DFT results

crystal & symmetry & case & theory & remark & result \\
\hline
Hf4SiN3 & P63/mmc & - & DFT-PBEsol & doubtful: the k-mesh, or the interpolation on it, may be too coarse & DOS within ~0.4 eV of EF 0.364 states/eV per atom \\
V4N2PAs & P-6m2 & - & HSEsol & - & DOS within ~0.4 eV of EF 0.481 states/eV per atom \\
V2Pt2SSe7 & Pm & I at the Se position (site 2 of 7), 1 in 14 & r2SCAN+D3(BJ) & doubtful: the average over energy may be far from the value at the Fermi level itself, and can even change the other way & DOS within ~0.4 eV of EF 0.228 states/eV per atom \\
Hf4Zr4CN & C2/m & - & DFT (LDA) & - & DOS within ~0.4 eV of EF 0.849 states/eV per atom \\
Hf4Zr2CN5 & C2/m & O at the N position (site 2 of 3), 1 in 15 & DFT-HSE06 & - & DOS within ~0.4 eV of EF 0.236 states/eV per atom \\
PtCu6Zn & P4/mmm & neutral Zn-on-Cu antisite (site 1 of 2), 32-atom cell & DFT-PBEsol & - & DOS within ~0.4 eV of EF 0.287 states/eV per atom \\
Sc2In4Te3S5 & Pm & - & GAM & - & DOS within ~0.4 eV of EF 0.360 states/eV per atom \\
TaNb3Fe8 & R3m & Mn at the Fe position (site 2 of 4), 1 in 32 & DFT-r2SCAN & - & DOS within ~0.4 eV of EF 0.964 states/eV per atom; degree of spin polarisation around EF 29.80 %; net spin magnetisation per cell 68.47 μ_B; maximum site-projected spin moment 2.486 μ_B \\
Mn2GaB2 & Cmmm & - & DFT-r2SCAN & doubtful: the cells may be in different spin or electronic states, so their differences needn't come from the stated change & DOS within ~0.4 eV of EF 0.548 states/eV per atom; degree of spin polarisation around EF -31.31 %; maximum site-projected spin moment 2.370 μ_B \\
FeAg3C6N6 & P-31m & - & DFT-PBEsol & - & DOS within ~0.4 eV of EF 0.393 states/eV per atom; degree of spin polarisation around EF -50.38 %; maximum site-projected spin moment 0.667 μ_B \\
double perovskite Ba2LiOsO6 & - & S at the O position, 16.7% S & DFT (LDA) & - & DOS within ~0.4 eV of EF 0.522 states/eV per atom \\
FeAlGe & P42/mmc & - & DFT-PBEsol & - & DOS within ~0.4 eV of EF 0.686 states/eV per atom; GH 85.45 GPa; VRH Young's modulus 215.0 GPa; C11 298.6 GPa; C12 41.44 GPa; C13 77.71 GPa \\